Formula & Method & Remark & Piezoelectric stress coefficient (e15) [C/m²] & Piezoelectric stress coefficient (e24) [C/m²] & Piezoelectric stress coefficient (e31) [C/m²] & Piezoelectric stress coefficient (e32) [C/m²] & Piezoelectric stress coefficient (e33) [C/m²] \\
\hline
orthorhombic CsH$_{2}$AsO$_{4}$ & r2SCAN & signs depend on the cell's orientation & 0.02 & 0.02 & 0.10 & 0.06 & -0.04 \\